Computed values

- HgBe6Te7 (I-4m2): r2SCAN meta-GGA harmonic mean of the directional hole effective masses 0.402 m_e
- TiMo₂Se₂Te₄ (P6̄m2): rev-vdW-DF2 volume 25 Å3/atom
- Sc2FeVO6 (R3): HSE06 hybrid DFT (remark: doubtful) theoretical electronic band gap 1.8 eV
- AlMo (C2/m): PET-OMAD-S (machine-learned potential) compression modulus 171 GPa
- CaC2 (I4/mmm), -2.4% biaxial strain in the (110) plane: DFT (PBEsol) lowest zone-center optical phonon frequency (negative if imaginary) 205.2 cm-1, direction-averaged optical dielectric constant 4.355, polarization-averaged long-wavelength refractive index 2.087 [expt.: unstrained CaC2 (I4/mmm): refractive index = 1.75]
- Co₅Ge₃ (Cmmm): DFT (PBEsol) volume 11 Å3/atom
- InFeIr₂ (P4/mmm), P4/mmm order with 33% unlike pairs: r2SCAN-L magnetization M 0.9 μ_B/atom
- Zr₂VNiGe₂ (P4̄m2): DFT (PBEsol) elastic tensor component C44 69.95 GPa, Poisson's ratio ν_H in the Hill approximation 0.287, polycrystalline longitudinal sound velocity 5.877 km s⁻¹, isotropic aggregate V_S 3.211 km s⁻¹, Θ_D (elastic) 422.5 K
- V4GaGe (P4/mmm): DFT-LDA volume 13 Å3/atom
- Ag₂HfSO₆ (Fm3̄m), at 7.5 GPa: DFT (PBEsol) m_e* 0.33 m_e
- HgInTeI (P3m1), -1.6% biaxial strain in the (0001) plane: DFT-LDA volume 34 Å3/atom
- C₆N₆O₃ (P2₁), +2.25% biaxial strain in the (001) plane: r2SCAN+rVV10 ΔE vs. the undeformed cell 0.571 meV/atom, mean biaxial stress (tension positive) 0.254 GPa